Calculated properties

formula	space group	case	theory	net spin magnetization summed over all C sites [electrons]	net spin magnetization summed over all Si sites [electrons]	net spin magnetization summed over all Ti sites [electrons]
4H-SiC	P63mc	titanium incorporated on the silicon sublattice next to a carbon-on-silicon antisite, 4H polytype, charge -1, spin 1/2, on the quasi-cubic site of Si and the quasi-cubic site of Si, about C1 symmetry	HSE06	0.10	0.11	0.78